First-principles data

Calculations on substitutional Ag on the Ge site in rhombohedral germanium monotelluride with r2SCAN+rVV10 with HSE06 band edges (remark: this method missed its lab check) yield a most positive stable charge of 0.00 e and a lower end of the stable charge-state range of -1 e.
With HSE, we obtain for substitutional Sr on the Ga site in ZB gallium(III) arsenide (remark: a further charge may be stable; not checked against measurements) a most positive stable charge of 0.00 e and a lower end of the stable charge-state range of -1 e.
With HSE, we obtain for substitutional H on the O site in wurtzite zinc(II) oxide (P63mc) (remark: this method missed its lab check) a most positive stable charge of 1 e and a lower end of the stable charge-state range of 0.00 e.
Calculations on interstitial Li in wurtzite beryllia (P63mc) with DD-RSH-CAM (remark: a lower state may be missing; a further charge may be stable; this method missed its lab check) yield a most positive stable charge of 1 e and a lower end of the stable charge-state range of 0.00 e.
With HSE, we obtain for C on As's site in In3AlAs4 (P-43m) (an ordered alloy) (remark: not checked against measurements) a most positive stable charge of 0.00 e and a lower end of the stable charge-state range of -1 e.
With HSE, we obtain for interstitial Mg in cubic Sc2O3 (Ia-3) (remark: a lower state may be missing; the carriers may be the host's own; a further charge may be stable; this method missed its lab check) a most positive stable charge of 2 e and a lower end of the stable charge-state range of 0.00 e.
Calculations on substitutional Si on the F site in rutile magnesium fluoride (P42/mnm) with HSE (remark: a further charge may be stable) yield a most positive stable charge of 3 e.
With DD-RSH-CAM, we obtain for interstitial Mg in CuAu-ordered GaAlAs2 (P-4m2) (an ordered alloy) (remark: a further charge may be stable; a lower state may be missing; this method missed its lab check) a most positive stable charge of 2 e.
Calculations on interstitial C in wurtzite cadmium sulphide (P63mc) with r2SCAN+rVV10 with HSE06 band edges (remark: a lower state may be missing; a charge may not be stable) yield a most positive stable charge of 4 e.
With DD-RSH-CAM, we obtain for substitutional Mg on the Hf site in hafnia (Pca21) (remark: a charge may not be stable) a most positive stable charge of 2 e and a lower end of the stable charge-state range of -2 e.
Calculations on substitutional H on the O site in sinoite (disilicon dinitride oxide) with HSE (remark: the carriers may be the host's own; a further charge may be stable; this method missed its lab check) yield a most positive stable charge of 1 e.
With HSE, we obtain for Ni on Ba's site in tetragonal BaTiO3 (P4mm) (remark: the perfect host is probably unstable at 0 K; this method missed its lab check) a most positive stable charge of 1 e and a lower end of the stable charge-state range of -1 e.
Calculations on interstitial As in silicon carbodiimide nitride (Aea2) with DD-RSH-CAM (remark: a lower state may be missing; a further charge may be stable; this method missed its lab check) yield a most positive stable charge of 3 e.
With r2SCAN with HSE06 band edges, we obtain for substitutional Co on the Al site in zinc blende aluminium phosphide (F-43m) (remark: this method missed its lab check) a most positive stable charge of 1 e and a lower end of the stable charge-state range of -1 e.
With DD-RSH-CAM, we obtain for substitutional Y on the Si site in 4H-silicon carbide (P63mc) (at the 2a Wyckoff position with 4 C nearest neighbours, average distance 1.88 Å) (remark: this method missed its lab check) a most positive stable charge of 1 e and a lower end of the stable charge-state range of -1 e.
With HSE, we obtain for substitutional C on the O site in alpha-gallium(III) oxide (remark: a further charge may be stable) a most positive stable charge of 4 e and a lower end of the stable charge-state range of -2 e.